Simulation summary

r2SCAN on r2SCAN+rVV10 geometries gives a surface W atom (bonded to 10 W, and to O of the adsorbate; level with the adsorbate-free surface's top heavy atom; one of 2 alike) beside the adsorbed product of the step H2O → OH* + H* (H2O dissociates at a bond to H) on clean W(110) surface (areal coverage of 0.88 per square nanometer) (remark: the product may have lower forms) a ground-state Bader charge of W of 0.21 e, a QTAIM charge of W in the presence of the core hole, including the hole's charge of -0.35 e and a range of initial-state W 4f7/2 core-level shifts among like atoms (max − min) of 0.15 eV.